First-principles data

* hydroxylated α-cristobalite SiO2(101) with 4.9 single silanols per nm², after adsorption of 0.6 HCl per nm², removal of one surface atom as H2O(g), A = 1.63 nm² per surface cell: RPBE//r2SCAN+rVV10 (remark: not checked against measurements; an upper bound) removal energy of the most easily removed site found, with surface species providing any ligands 0.35 eV
* initially bare Cu(110), after adsorbing 2.8 F per nm², removal of one surface atom as CuF(g), 0.72 nm² cell: rev-vdW-DF2//r2SCAN+rVV10 (remark: not checked against measurements; an upper bound) removal energy of the most easily removed site found, with surface species providing any ligands 3.74 eV